At the CCSD(T)-corrected RPA+rSE//r2SCAN+rVV10 level, AlMe3 adsorbed on amorphous SiO2 with 4.1 OH per nm² (molecular adsorption, coverage 0.69 nm⁻²) (remark: not checked against measurements; one small patch, and a learned potential made the glass; counts from the monomer, though the vapour can be largely dimers; the surface is metastable, as it has a lower form; at best metastable, as a reacted form is lower in r2SCAN+rVV10) shows an adsorption energy (negative if bound) of -1.04 eV.